First-principles data

According to PET-OMat-S+D3(BJ) (machine-learned potential), Pb at the Sn position (site 2 of 2) in ZrTiSn2Se8 (space group P3m1) (1 in every 6 substituted) has a ΔE_sub of 1.10 eV.
According to WC, Fe at the Nb position in double perovskite strontium aluminum niobate (1 in every 4 substituted) (remark: doubtful: it includes the strain energy of another functional's geometry) has a ΔE_sub of 6.54 eV.
According to PBEsol, Zr at the Lu position (site 3 of 4) in Sr3Lu4O9 (space group R3) (1 in every 8 substituted) has a ΔE_sub of 1.00 eV.
At the PBEsol level, Lu substituting for Gd in GdVO4 (space group I41/amd) (1 in 6) shows a ΔE_sub of 0.23 eV.
At the HSE06 level, N at the C position in Si4CGe3 (space group I-42m) (1 in every 8 substituted) (remark: doubtful: it includes the strain energy of another functional's geometry) shows a ΔE_sub of 0.33 eV.
According to r2SCAN, Hf at the Nb position in palmierite-type Ba3Nb2O8 (1 in every 4 substituted) (remark: doubtful) has a ΔE_sub of 2.16 eV.
At the PET-OMat-S (machine-learned potential) level, Cd at the Sn position in PtPd9Sn2 (space group P4/mmm) (1 in every 4 substituted) shows a ΔE_sub of 0.93 eV.
At the r2SCAN level, Mo at the Ta position in TaNbW6 (space group P4/mmm) (1 in every 4 substituted) shows a ΔE_sub of 0.23 eV.